Calculated properties

otherwise H-covered 4H-SiC(000-1), reaction C2H2(g) → C2H2* (addition to dangling bonds; one C atom bonds to the bare site) at a bare C atom, a neighbouring C bears H, 0.98 nm² cell by rev-vdW-DF2//r2SCAN+rVV10 (remark: not checked against measurements) → adsorption energy before reaction (negative if bound) -0.23 eV, reaction energy (from the separated reactants to the product) -1.28 eV